## Ca2CdSb2 (space group Cmc21)
WC results
formation energy: -0.85 eV/atom

## Rh2CuGe (space group Fm-3m)
rSCAN results
formation energy: -0.40 eV/atom

## Hf3PbO (space group Cmcm)
SevenNet-0 (machine-learned potential) results
formation energy: -0.99 eV/atom

## monoclinic TaHfSe4 (space group C2/m)
MS-PBEl results
remark: doubtful: it includes the strain energy of another functional's geometry
formation energy: -0.98 eV/atom

## VWSe3Te (space group C2/m)
SOGGA results
remark: doubtful: it includes the strain energy of another functional's geometry
formation energy: -0.43 eV/atom

## rhombohedral LiNGeO (space group R-3)
PBEsol results
formation energy: -0.49 eV/atom

## rhombohedral CdBa2B2O6 (space group R-3m)
vdW-DF-cx results
formation energy: -2.69 eV/atom

## Sr2V3O8 (space group C2/m)
HSE06 results
remark: doubtful: it includes the strain energy of another functional's geometry
formation energy: -2.87 eV/atom

## rhombohedral Ni3Co3Fe (space group R3m)
MS-B86bl results
remark: doubtful: it includes the strain energy of another functional's geometry
formation energy: 0.02 eV/atom

## InGa2S4 (space group Pm)
rev-vdW-DF2 results
formation energy: -0.63 eV/atom

## triclinic InSc3La4O12 (space group P-1)
mBEEF results
remark: doubtful: it includes the strain energy of another functional's geometry
formation energy: -3.59 eV/atom

## orthorhombic ordered Hf1.5Ti0.5Fe (space group Amm2)
PET-OMat-S (machine-learned potential) results
formation energy: -0.15 eV/atom

## orthorhombic Hf2Co4Si3Ge (space group Amm2)
r²SCAN results
formation energy: -0.61 eV/atom

## trigonal SnCd2Se3 (space group P-3m1)
r²SCAN results
formation energy: -0.57 eV/atom

## AuIn8 (space group I4/mmm)
AM05 results
remark: doubtful: it includes the strain energy of another functional's geometry
formation energy: -0.01 eV/atom

## rhombohedral GaIn3TeSe3 (space group R3m)
PET-OMat-S+D3(BJ) (machine-learned potential) results
formation energy: -0.42 eV/atom